First-principles data

Compound  Symmetry  expt.  Functional  ΔH_f [eV/atom]
monoclinic Cr3KO8  C2/m, monoclinic  -  r2SCAN+rVV10  -2.08
tetragonal Bi4Pb2Ni  I4/mmm, tetragonal  -  r²SCAN  0.06
W2N3  P63/mmc  -  r²SCAN  -0.19
trigonal BaCdS2O8  P-3, trigonal  -  HSE06  -1.89
monoclinic KTcO5As  C2/c, monoclinic  -  r²SCAN  -1.61
hexagonal BiBaNa  P-62m, hexagonal  -  r2SCAN+rVV10  -0.97
tetragonal AlSr2LiO4  I-4, tetragonal  -  HSEsol  -2.75
hexagonal CsGeCl3  P63mc, hexagonal  -  HSEsol  -1.40
hexagonal GdH3  P63/mmc, hexagonal  -  r²SCAN  -0.67
tetragonal LiSi2B  I-42d, tetragonal  -  GGA-PBE  -0.06
TiAl3-type Pd3In  I4/mmm  -  GGA-PBE  -0.45
hexagonal TiRbI3  P63/mmc, hexagonal  -  r2SCAN+rVV10  -1.24
monoclinic PdMn2O4  P21/c, monoclinic  -  r2SCAN+rVV10  -1.62
Hf2NS2  P-3m1  -  r2SCAN+rVV10  -1.78
triclinic As3SeS5I  P-1, triclinic  -  r2SCAN+D4  -0.04
CuInGeSe4  I-4  -  r2SCAN+rVV10  -0.45
gamma-CuBr  F-43m  formation enthalpy -106.5 kJ/mol (298 K)  GGA-PBE  -0.24
hexagonal TaTiC2  P63/mmc, hexagonal  -  r²SCAN  -0.87
orthorhombic MnBrCl  Pmn21, orthorhombic  -  HSE06  -1.43
K2Ba3Se6  Pmm2  -  r2SCAN+rVV10  -1.70
cubic Ir4Ba7  I-43m, cubic  -  r²SCAN  0.14
alpha-Ga2O3  -  Ga2O3 (C2/m): formation enthalpy -1080 kJ/mol  HSE06  -1.93
hexagonal V6Ge2Si  P-62m, hexagonal  -  r²SCAN  -0.39
cubic MnRbN2  Fd-3m, cubic  -  r2SCAN+rVV10  -0.40
orthorhombic Rh3P  Cmcm, orthorhombic  -  r²SCAN  -0.54
tetragonal Ni4CaB4  P42/nmc, tetragonal  -  GGA-PBE  -0.30
trigonal AlNaSiO4  P-3, trigonal  AlNaSiO4 (carnegieite): formation enthalpy -2104.3 kJ/mol (298 K)  r2SCAN+U  -3.03
monoclinic AgCs2F5  C2/m, monoclinic  -  r²SCAN  -2.12
RbV2HS2  P4/mmm  -  HSE06  -1.28
Ca3BN3  P4/mmm  -  r2SCAN+rVV10  -1.32
perovskite CaZrS3  Pnma  -  r²SCAN  -2.04
rhombohedral Mn4PbO5  R-3m, rhombohedral  -  r2SCAN+U  -1.73